Computed values

Al substituting for Si in TiNb2Si2 (space group P4/mbm) (1 in 12) was studied in r²SCAN+SOC, where its substitution energy E_sub equals 0.93 eV.

Within r²SCAN+D3(BJ), P-site N (next to 2 Ga and 2 In) in orthorhombic GaInPAs (space group Pmm2, orthorhombic) (sublattice concentration 1/8) is found to have a calculated largest energy gap near the Fermi level of 0.255 eV and a calculated E_LUMO − E_HOMO of 0.255 eV.